Task: estimate the DFT (r2SCAN) result for the recoil ejection of SiO from the surface of Si0.5Ge0.5(100)-(2 × 1) with singly H-capped dimer atoms and 3.3 × 10¹⁴ cm⁻² of added O (SiO kicked as a unit along the outward surface normal, shared ligands included, bound by 3 Si-Ge and 1 O-Si bonds, Si 3.54 Å below the topmost atom, 1.22 nm² supercell, T = 0 K) (remark: Bader's method divides the host's own bonds unreliably).
Answer: Bader charge on the kicked Si atom before the kick 1.21 e, average net atomic charge (Bader) per Ge atom bonded to it before the recoil is applied -0.19 e and average net atomic charge (Bader) per Si atom bonded to it before the recoil is applied 2.39 e